LDA run on Cu3Au-type MnNi3 finished: magnetization M = 1.1 μ_B/atom; vs observed: saturation moment per atom 1.015 μB (ordered, annealed 3 weeks at 470 C, extrapolated to infinite field and 0 K, specific magnetization)
WC run on Bh CoPt in P-6m2 finished: magnetization M = 1.1 μ_B/atom; vs observed: CoPt (L1_0, P4/mmm): saturation moment per atom 0.95 μB (sample only partially ordered, neutron diffraction)